Computed values

Task: estimate the DFT-HSE06 result for cubic Bi3In5O12 (space group Ia-3d, cubic).
Answer: calculated E_g^dir 3.74 eV, calculated band gap with SOC 3.25 eV and calculated minimum direct band gap with spin-orbit coupling 3.37 eV

Q: What does DFT-HSE06 give for monoclinic Ba3Ti2VO9 (space group C2/m, monoclinic)?
A: The calculated E_g^dir is 2.34 eV.

Task: estimate the DFT-HSE06 result for monoclinic UP2O8I (space group C2/m, monoclinic).
Answer: calculated E_g^dir 2.02 eV

Task: estimate the DFT-HSE06 result for trigonal Rb3AgMn2Br8 (space group P-3m1, trigonal).
Answer: calculated E_g^dir 3.71 eV